First-principles data

When a neutral Zn interstitial in LaScZn2 [P4/mmm] (32-atom cell) is calculated with r2SCAN, the displacement d_max of the most displaced host atom is 0.369 Å.
We ran r2SCAN on the neutral C interstitial (C_{i}) in Fe3 Ni4 Pd1 Pt4 [Pm] (24-atom supercell) and found that its displacement d_max of the most displaced host atom is 0.144 Å.
When a neutral F interstitial in HfPtS2Se2 [P3m1] (24-atom cell) is calculated with r2SCAN+D3(BJ), the displacement d_max of the most displaced host atom is 0.485 Å.
We ran r2SCAN on the neutral O interstitial (O_{i}) in In4 Pd5 Sc1 [P4/mmm] (40-atom supercell) and found that its displacement d_max of the most displaced host atom is 0.597 Å.
We ran r2SCAN on a neutral O interstitial in YPd7Si2 [I4/mmm] (30-atom cell) and found that its displacement d_max of the most displaced host atom is 0.340 Å.
We ran r2SCAN on the neutral Ag self-interstitial (Ag_{i}) in Ag6 Sr1 Zn6 [C2/m] (26-atom supercell) and found that its displacement d_max of the most displaced host atom is 1.890 Å.
When the neutral S self-interstitial (S_{i}) in Pb6 S2 Se3 Te1 [P-3m1] (36-atom supercell) is calculated with HSE06, the displacement d_max of the most displaced host atom is 0.938 Å.
When the neutral P self-interstitial (P_{i}) in In1 Na1 P1 [C2/m] (36-atom supercell) is calculated with r2SCAN, the displacement d_max of the most displaced host atom is 1.456 Å.